crystal; space group; case; functional; result
monoclinic hafnium oxide; -; carbon-silicon pair (C_O–Si_Hf), defect charge +4, O site with CN = 3, C1 point symmetry; RPBE at r2SCAN's lattice; "average C–O bond length over 2 bonds to the defect C 1.288 Å; average Si–O bond length over 2 bonds to the defect Si 1.749 Å"
sapphire (alumina); -; carbon dopant on an oxygen site, defect charge +2, C1 point symmetry; HSE06 at r2SCAN's lattice; average C–O bond length over 2 bonds to the defect C 1.539 Å
bixbyite In2O3; Ia-3; C on O's site, charge +2, C1 symmetry; RPBE at r2SCAN's lattice; average C–O bond length over 2 bonds to the defect C 1.294 Å
m-zirconia; -; carbon interstitial defect, defect charge +2, C1 point symmetry; PBEsol at r2SCAN's lattice; average C–O bond length over 2 bonds to the defect C 1.321 Å